Calculated properties

rhombohedral lanthanum palladium antimonide (La$_{2}$Pd$_{6}$Sb) (space group R$\bar{3}$m), spin-orbit: if heavy
functional: the bands' velocities (r²SCAN, with PBEsol's spin-orbit correction)
unscreened free-carrier plasma energy (r2SCAN meta-GGA, any SOC correction included): 3.31 eV

HfNb2C2 (space group R-3m), spin-orbit: if heavy
functional: the bands' velocities (r²SCAN, with PBEsol's spin-orbit correction)
unscreened free-carrier plasma energy (r2SCAN meta-GGA, any SOC correction included): 3.61 eV

rhombohedral Ta$_{2}$V$_{3}$Mn intermetallic (space group R$\bar{3}$m)
functional: the bands' velocities (r²SCAN, with PBEsol's spin-orbit correction)
unscreened free-carrier plasma energy (r2SCAN meta-GGA, any SOC correction included): 3.88 eV